| Formula | Space group | System | Method | Remark | Result |
|---|---|---|---|---|---|
| reaction Si2H6* → SiH3SiH2* + H* on Si-terminated IrSi(011) (axes b < a < c) precovered with 2.5 CH2CHCH2 per nm² | - | lateral cell area: 1.57 nm² | optB88-vdW//rev-vdW-DF2 | the same calculation in rev-vdW-DF2 missed its lab check on clean surfaces' barriers; the saddle has no imaginary mode on a rigid slab; the saddle is mainly another motion than the bond's breaking; it binds differently on the clean surface | change in apparent activation energy relative to the clean surface, both measured from the gas phase -0.13 eV |
| SrTiO3 (amorphous) | - | reaction Sr-O + H2 → Sr-H + H-O of one molecule with one Sr-O bond, single typical site, bond length 2.36 Å, first shell of target Sr: 8 O, of leaving O: 1 Ti and 3 Sr, angles to the bond at O: 102°, 110°, 118° | rev-vdW-DF2 on r2SCAN+rVV10 geometries | the same calculation in r2SCAN+rVV10 missed its lab check on reaction energies; a learned potential made the glass; other bonds change too; the search is unsure in glasses with a metal; reducing the cations instead may be far more favourable; the attacked bond doesn't fully break | Δ_rE relative to the infinitely separated molecule and glass, negative if exoergic 1.58 eV |
| bare monoclinic ZrO2(-111) | - | surface Zr atom (bonded to 6 O, and to O of the adsorbate; 1.1 Å below the adsorbate-free surface's top heavy atom) beside intact adsorbed SiMe3(OMe), coverage 0.75 per nm² | r2SCAN on r2SCAN+rVV10 geometries | at best metastable, as a reacted form is lower | Zr Bader charge (ground state) 2.67 e; q_Bader(Zr) with the core hole (hole charge included) 2.71 e |
| germanium | - | (H_i–V_Ge) defect complex, at the measured lattice, charge 0, spin 1/2, about Cs symmetry, nucleus: Ge with 4 Ge at 2.45 to 2.47 Å, 4.17 Å from the atom with the most spin, mean of 2 alike | DD-PBE0 on HSE06 geometries | probably depends on the cell's size; sensitive to the k-mesh | net unpaired spin inside the atomic Voronoi polyhedron 0.035 electrons |
| A-lanthanum oxide | - | (H_i–V_O) defect complex, charge -3, spin 1, on the O site with 4 La at a mean 2.39 Å, about C3v symmetry, nucleus: La with 7 O at 2.37 to 2.79 Å, 3.87 Å from the atom with the most spin, mean of 3 alike | PBEsol on HSE06 geometries | not fully relaxed | net unpaired spin inside the atomic Voronoi polyhedron 0.043 electrons |
| MgO | Fm-3m | N on O's site next to a vacancy of O, charge +2, spin 1/2, about C2 symmetry, nucleus: Mg with 4 O at 1.96 to 2.09 Å and 1 N at 2.07 Å, 2.07 Å from the atom with the most spin, mean of 2 alike | HSE06 hybrid DFT | the isotropic part lacks core polarization | isotropic HFCC of magnesium-25 4.47 MHz; b(²⁵Mg) = (A∥ − a)/2 -0.24 MHz |
| (001)Si/SiO2 structure (model no. 4) | - | Si atom (bonded to 4 O at 1.53 to 1.69 Å; 1.5 Å from the defect's centre; 8.0 Å into the amorphous SiO2 from the other interface) at an O dangling bond (backed by one Si) (charge -1; 7.5 Å into the amorphous SiO2 from the interface) in a stack | r2SCAN ΔSCF on HSE06 geometries | atoms' shifts narrowly missed their lab check; one small model of the interface; the frozen core made Si's shifts 12% too large in test molecules; includes this model's interface dipole | ΔBE(Si 2p) vs. the interior mean of defect-free Si 1.06 eV |
| free-standing (10-10)-cut membrane of corundum-structured Ga2O3 (R-3c) comprising 10 cationic layers | - | indexed with a = 5.0 Å, b = 5.0 Å, c = 13.4 Å, coverage of 3 HF per 67 Å² on each surface | r2SCAN+rVV10 | not checked against measurements | average bond length d_avg of surface O coordinated to 3 metal atoms 1.91 Å; mean QTAIM charge of surface O with 3 nearest-neighbour cations -1.27 e; ⟨d_M–OH⟩ for surface μ_2-OH 1.95 Å; mean Bader charge q_B of surface OH species shared by 2 metal centres -0.61 e; ⟨d_M–OH⟩ for surface μ_3-OH 2.07 Å; mean Bader charge q_B of surface OH species shared by 3 metal centres -0.62 e |
| symmetric [1-10] tilt grain boundary on the (112) plane of C11b MoSi2 containing Ru in place of Mo | - | GB solute coverage = 1.22 atoms nm⁻² | DFT (PBEsol) | not checked against measurements | minimum E_seg with respect to an equivalent bulk MoSi2 site (negative if bound) -0.30 eV |
| cubic yttrium oxide | - | (Si_Y–F_O) defect complex, q = -2, 6-fold coordinated Y site, host Y–O bond lengths 2.25–2.33 Å | r2SCAN meta-GGA | - | atoms-in-molecules (AIM) charge of one yttrium atom 3.7 Å from the defect's center 2.09 e; atoms-in-molecules (AIM) charge of one yttrium atom 3.9 Å from the defect's center 2.13 e; atoms-in-molecules (AIM) charge of one oxygen atom 4.0 Å from the defect's center -1.42 e; mean Bader charge per atom for 2 O atoms lying 4.3 Å from the defect center -1.46 e; mean Bader charge per atom for 2 Y atoms lying 4.3 Å from the defect center 2.20 e; atoms-in-molecules (AIM) charge of one yttrium atom 5.5 Å from the defect's center 2.18 e |
| Ni(CO)4 adsorbed at 13.4 Si nm⁻² precoverage on the Ni-terminated δ-Ni2Si(100) surface (axes b<a<c) | - | lateral cell area: 1.05 nm² | rev-vdW-DF2 | the surface itself rearranges | smallest bond length between Ni of the adsorbate and Si of the surface 2.45 Å; smallest bond length between C of the adsorbate and Si of the surface 1.86 Å; smallest bond length between O of the adsorbate and Si of the surface 1.69 Å; longest Ni-C bond length in the adsorbate 2.07 Å; longest C-O bond length in the adsorbate 1.41 Å |
| α-cristobalite SiO2(101) with 4.9 single silanols per nm² | - | band of the O-H stretch of OH bonded to B and Hf (mixed with the O-H stretch of weakly hydrogen-bonded OH bonded to Si; one mode per cell) at the reacting site after the step B-O-H* + HfCl4 → B-O-HfCl3* + HCl (earlier: BCl3 binds at O-H and loses Cl as HCl, then H2O replaces the grafted group's Cl with OH, releasing HCl (twice)), 1.6 nm² cell | r2SCAN+rVV10 | such values missed their lab check in r2SCAN+rVV10; the product may have lower forms | harmonic vibrational wavenumber ν̃ 3767 1/cm; harmonic frequency with H replaced by D 2744 1/cm |
| intermediate in the aqueous oxidation of the Si-Si bond of SiF3-SiH2CH3 (a cluster model of carbon-doped silicon) by HO2⁻ | - | 3 further explicit waters, etchant at 1 mol/L, multistep oxidation; at this point: adduct | ωB97M-V/SMD//B3LYP-D4 | - | Wiberg bond order between the central Si and the leaving Si 0.85; IAO net charge q(Si) of the central atom 1.63 e; leaving-silicon IAO charge 0.52 e; Si–O Wiberg index for the newly created bond 0.55 |
| bixbyite indium oxide | Ia-3, #206 | point defect Mo_In, C2-symmetric In site, q = +2, 1 unpaired electron(s), no free-carrier scattering, 1×10²⁰ cm⁻³ | PBEsol (partly with r2SCAN force constants) + T-matrix and Boltzmann transport | the same calculation in r2SCAN missed its lab check on dopants that give free carriers; leaves out scattering by the defect's spin or reorientation; the force constants are rough; sensitive to a small gap between the defect's levels | lattice thermal conductivity at 300 K with defect scattering from the mass difference only 12.8 W/(m·K) |
| a free-standing (001) film of 6 cation layers cut from polar orthorhombic (Pca21) Hf0.5Zr0.5O2 | - | polar axis c, Hf and Zr in alternate planes, 1×2 cell, with 2 × (OH⁻ added on the positive face and H⁺ added on the negative face), doped with 1 Mg for Hf and 1 O vacancy per 53 Å² cell, dopants in the outermost cation layer at the polarization's positive face | PBEsol on r2SCAN+rVV10 geometries | not checked against measurements; sensitive to the arrangement of H | doping-induced change in the vacuum level difference (positive polar surface minus negative polar surface) 0.29 eV |
| Mo | Im-3m | randomly placed Br atoms on Mo sites, 6.0 per 100 lattice sites | DFT (PBEsol) | - | shortest Br–Br distance 2.96 Å; shortest Br–Mo distance 2.47 Å; shortest Mo–Mo distance 2.59 Å |